Computed values

trigonal ordered ZnS0.75Te0.25 (P3m1) | DFT (PBEsol) (remark: without LO-TO splitting) | highest optical phonon frequency at Γ: 335 cm⁻¹
3R-MoSSe (R3m), sheet, 2 layers | PET-MAD-S 1.6+D3(BJ) (machine-learned potential) | cleavage energy E_cl: 0.49 J/m²
CrPtTe2 (P-3m1), (11-20) surface, 8.3 Å film | DFT (PBEsol) (remark: doubtful) | D(E) averaged from about 0.2 eV below to about 0.2 eV above E_F: 0.723 states/eV per atom | near-E_F spin polarization: 11.70 %
K6Si2O7 (P21/c) | DFT (r2SCAN) | lattice parameter a: 6.436 angstrom | b-axis length: 8.871 angstrom | unit cell dimension c: 10.85 angstrom
SnSiO4 (Cmmm), (010) surface, 9.7 Å film | DFT (PBE) (remark: doubtful: it includes the strain energy of another functional's geometry) | surface energy: 1.24 J/m²
cubic sodium hexafluoroarsenate(V) (NaAsF6) (Fm-3m), (001) surface, 12.1 Å film | DFT (LDA) | VBM depth below vacuum: 9.99 eV
monoclinic W2Mo5 (C2/m), (001) surface, 10.5 Å film | PET-OMAD-S (machine-learned potential) | surface energy: 3.38 J/m²
ScBi2SbTe6 (Cm) | PBE+D3(BJ) (remark: doubtful: differences from other cells or methods may come from unequal k-meshes, smearings or other settings) | electron effective mass: 0.18 m₀
Cu3Au-type Ni3Mn, (111) surface, 8.1 Å film | MEAM (force field) | surface energy: 1.56 J/m²
monoclinic AgCuAl (C2/m), (100) surface, 13.1 Å film | DFT (PBEsol) | surface energy: 1.26 J/m²
tetragonal gold (Au) (I4/mmm), Mn at a substitutional site (MnAu), under +1.6% of biaxial strain in the (001) plane, 1 in 27 | DFT (PBEsol) | lattice parameter a: 2.931 angstrom | unit cell dimension c: 3.920 angstrom | average distance from the impurity site to the 12 nearest atoms: 2.830 angstrom | atomic volume change ΔΩ/Ω_0: -1.022 %
monoclinic In2Ga2AlSb2As3 (Cm) | TPSS (remark: doubtful: it includes the strain energy of another functional's geometry) | enthalpy of mixing ΔH_mix from the Cm end members In2Ga2AlSb5 and In2Ga2AlAs5: 3.585 meV/atom
orthorhombic Y2HfZrO7 (Imma) | PW91 (remark: doubtful) | harmonic mean of the directional hole effective masses: 0.804 m₀
orthorhombic TiNbAl6 (Cmmm), Mo replacing Nb (MoNb), 1 in 4 | DFT (PBE) (remark: doubtful: it includes the strain energy of another functional's geometry) | substitution energy E_sub: 0.37 eV
rhombohedral InGaPSb (R3m) | SevenNet-l3i5 (machine-learned potential) | formation energy from the elements: -0.11 eV/atom
rhombohedral VTiCN (R3m), (11-20) surface, 4.4 Å film | DFT (LDA) | work function φ: 4.26 eV
tetragonal TiNiAl2 (I4/mmm) | DFT (r2SCAN) | D(E) averaged from about 0.2 eV below to about 0.2 eV above E_F: 0.637 states/eV per atom | Fermi-surface average of v_F: 3.211 10⁵ m/s | near-E_F spin polarization: 48.15 % | largest local spin magnetic moment μ_spin: 1.198 μB
rhombohedral Bi3Se4 (R-3m), 2D sheet, 2 layers | DFT (LDA) | D(E) averaged from about 0.2 eV below to about 0.2 eV above E_F: 0.368 states/eV per atom
monoclinic ordered GaSe0.625S0.375 (Cm), neutral native S interstitial (S_i), 32-atom cell, from the pure elements | PBE+D3(BJ) | energy of formation: 0.26 eV
orthorhombic Cs2NF (Imm2), (100) surface, 3.7 Å film | DFT (r2SCAN) (remark: doubtful) | D(E) averaged from about 0.2 eV below to about 0.2 eV above E_F: 0.102 states/eV per atom
trigonal Pt3NiAl6 (P3m1), (11-20) surface, 4.2 Å film | DFT (PBE) (remark: doubtful: it includes the strain energy of another functional's geometry) | surface energy: 1.50 J/m²
hexagonal LaCeCl6 (P-6) | SCAN | largest local spin magnetic moment μ_spin: 0.980 μB
orthorhombic Mg6SnAs (Amm2), neutral Mg monovacancy (VMg) (next to 10 Mg and 2 Sn), 32-atom cell | DFT (PBEsol) | average outward displacement of the defect's nearest neighbors: -0.144 angstrom | max. displacement of host atoms: 0.942 angstrom
tetragonal ruthenia (RuO2) (P4_2/mnm), N replacing O (NO), 1 in 16 | DFT (r2SCAN) | substitution energy E_sub: 2.57 eV